First-principles data

N in place of O at the head-to-tail 90° domain wall on (011) in polar orthorhombic (Pca21) Hf0.5Zr0.5O2, a twin that exchanges b and c, by the operation (a,c,b), cations ordered in planes that alternate along a, charge -1, defect at (0.25, 0.75, 0.75) of the non-polar parent's cell, 3-fold O site, one defect per 75 Å² of wall / LDA on r2SCAN+rVV10 geometries (remark: not checked against measurements; the periodic cell distorts the wall's potential step; the wall slides freely from some places; uncorrected for its images' field, which can attract the wall) / domain-wall binding energy of the defect (positive = bound): 0.128 eV
V_O defect in a stack of a-SiO₂ sandwiched between TiN(001) electrodes, with added O at an areal density of 1.7 nm⁻², within the amorphous SiO₂ layer, d = 5.8 Å from the electrode's outermost plane, interface 1, 2 Si neighbours, 8.6×10¹³ cm^-2 / DFT-r2SCAN (remark: one site in one model) / defect charge q for the Fermi level at that of the electrode: 0.00 e / number of electrons transferred from the defect to the electrode (Bader): 0.00 / shortest distance across the vacancy, Si-Si: 2.42 angstrom
a-InGaZnO (In:Ga:Zn = 10:1:1), random atom, defects: none / HSE06 ΔSCF on r2SCAN geometries (remark: not checked against measurements; a learned potential made the glass) / mean Ga 2p core-level binding-energy shift over 8 sites (relative to the Ga mean in the defect-free film): 0.10 eV / lowest Ga 2p core-level shift among 8 sites, relative to the mean Ga 2p binding energy of the defect-free film: -0.08 eV / Ga 2p core-level shift (CLS) from the mean Ga 2p BE of the defect-free film, maximum across 8 sites: 0.46 eV / site-to-site variation (1σ) in the Ga 2p core-level shift across 8 sites: 0.19 eV / ΔE_B(Ga 2p) relative to the Ga average in the defect-free film (mean of the 4 sites coordinated to 4 O): 0.20 eV / ΔE_B(Ga 2p) relative to the Ga average in the defect-free film (mean of the 4 sites coordinated to 5 O): 0.00 eV
single Rh adatom at an A-type step on Rh(111) with Bi in every other edge site / transition-state theory on RPBE with PBEsol's prefactor (remark: the same calculation in r2SCAN+rVV10 missed its lab check on barriers; the adatom is metastable, as it's lower once it enters or rearranges the surface; the added element's arrangement is assumed) / Γ_hop per path on the terrace at 25 °C: 1.8e+10 s⁻¹ / Γ_hop per path on the terrace at 100 °C: 4.5e+10 s⁻¹
P21/c monoclinic phase of Hf₀.₅Zr₀.₅O₂ with Si dopants occupying 6.25% of cation sites, in-plane lattice fixed to the polar phase's (001) plane at -1% biaxial strain, most stable orientation of this phase, one Hf₁₅Zr₁₅Si₂O₆₄ special quasirandom structure / DFT (LDA) (remark: not checked against measurements; the monoclinic phase is strongly distorted) / min(a_pc, b_pc, c_pc): 4.929 angstrom / length of the middle pseudocubic axis: 5.174 angstrom / longest pseudocubic axis: 5.319 angstrom
gas-phase dissociation Se(NMe2)(OH)⁺ → Se(NMe2) + OH⁺ / ωB97M-V//ωB97X-D3(BJ) (remark: not checked against measurements) / 0 K dissociation energy: 7.79 eV
Ge-I, Rh_{Ge} defect, total magnetization (μB): 1 for q = 0, 0 for q = -1 / HSE06 + one-dimensional multiphonon theory (remark: from an extrapolated curve; other routes probably dominate; such values missed their lab check badly, and real capture can be far faster) / direct MPE hole capture cross section at 300 K (initial charge -1): 6.1e-15 cm² / direct MPE hole capture cross section at 150 K (initial charge -1): 5.7e-16 cm² / direct MPE hole capture cross section at 450 K (initial charge -1): 1.4e-14 cm² / hole capture coefficient C_p at 300 K by direct multiphonon capture, initial charge state -1: 1.2e-07 cm³/s / activation energy of the hole capture cross section near 300 K for charge state -1: 0.07 eV
monoclinic ZrO2 (P21/c), H migration by the interstitial mechanism, path: the lowest for long-range travel within one plane, charge -1 / DFT-r2SCAN (remark: not checked against measurements) / migration barrier at a hydrostatic volumetric strain of -1.5%: 1.480 eV / migration barrier at a hydrostatic volumetric strain of +1.5%: 1.484 eV / migration energy at +2% biaxial strain in the (001) plane: 1.477 eV / E_m under [100] uniaxial stress at -1% strain: 1.452 eV / E_m under [100] uniaxial stress at +1% strain: 1.520 eV